Calculated properties

At the r2SCAN meta-GGA level, Y2Rh3ZnGa4 in #115 shows an interband imaginary permittivity ε″ at 0.5 eV of 89, an interband imaginary permittivity ε″ at 0.75 eV of 57, an interband imaginary permittivity ε″ at 1 eV of 33, an interband imaginary permittivity ε″ at 1.25 eV of 28, an interband imaginary permittivity ε″ at 1.5 eV of 19 and an interband imaginary permittivity ε″ at 2 eV of 11. According to r2SCAN meta-GGA, Ti2Ru5GeB2 in #127 has an interband imaginary permittivity ε″ at 3 eV of 28 and an interband imaginary permittivity ε″ at 5 eV of 11. According to r2SCAN meta-GGA, AsTeO5 in #15 has an interband imaginary permittivity ε″ at 0.5 eV of 15, an interband imaginary permittivity ε″ at 0.75 eV of 7.8, an interband imaginary permittivity ε″ at 1 eV of 2.3, an interband imaginary permittivity ε″ at 1.25 eV of 1.1, an interband imaginary permittivity ε″ at 1.5 eV of 0.69 and an interband imaginary permittivity ε″ at 2 eV of 0.52. At the r2SCAN meta-GGA level, Sc2W2C3 in #12 shows an interband imaginary permittivity ε″ at 3 eV of 11 and an interband imaginary permittivity ε″ at 5 eV of 8.7.